DFT results

With HSE, we obtain for an N atom (bonded to 4 Si at 1.73 to 1.97 Å; 3.0 Å from the defect's centre; 4.1 Å into the amorphous Si3N4 from the interface at the N face (000-1) of Al0.25Ga0.75N) at interstitial H (charge -1; 5.4 Å into the amorphous Si3N4 from the interface at the N face (000-1) of Al0.25Ga0.75N) in a stack of Si3N4 on the polar faces of Al0.25Ga0.75N (remark: one small model of the interface; includes a wider rearrangement of the stack) an intrinsic-atomic-orbital (IAO) charge of N (ground state) of -1.04 e.